Computed values

wurtzite AlP (#186), (11-20) facet, 3.9 Å thick layer; PET-OMAD-S+D3(BJ) (machine-learned potential); surface formation energy: 1.08 J/m^2
FePt6Cu (P4/mmm); PBEsol+DMFT; largest persistent d-electron local moment in the paramagnet: 2.891 μB; maximum equal-time d-shell moment: 3.044 μB